First-principles data

Task: estimate the DFT-r2SCAN result for LaIn2Ge (space group P4/mmm).
Answer: In 5p PDOS per atom integrated over occupied states 1.7, band center ε_5p − EF of occupied In states -2.85 eV, Ge 4s PDOS per atom integrated over occupied states 1.5, band center ε_4s − EF of occupied Ge states -7.90 eV, Ge 4p PDOS per atom integrated over occupied states 2.5 and band center ε_4p − EF of occupied Ge states -2.20 eV

Q: What does DFT-r2SCAN give for NaBi2Sb3O11 (space group Pn-3)?
A: The Sb 5p PDOS per atom integrated over occupied states is 1.1, the mean energy of the filled antimony 5p states measured from the valence band edge is -4.61 eV, the O 2p PDOS per atom integrated over occupied states is 5.0 and the mean energy of the filled oxygen 2p states measured from the valence band edge is -2.22 eV.